| Crystal | Space group | Method | ρλ along the worst axis [×10⁻¹⁶ Ω m²] |
|---|---|---|---|
| Pd6AgBi2 | No. 12 | r2SCAN | 21.6 |
| Ce2Pt2In | No. 127 | r2SCAN | 25.2 |